With DFT-LDA, we obtain for C2 Si1 Sn1 [P3m1] a volume of 12.6 Å³/atom.

With GGA-PBE, we obtain for C1 Sn1 Te1 Zn1 [I2<sub>1</sub>2<sub>1</sub>2<sub>1</sub>] (+1% biaxial strain in the (001) plane) a volume of 22.7 Å³/atom.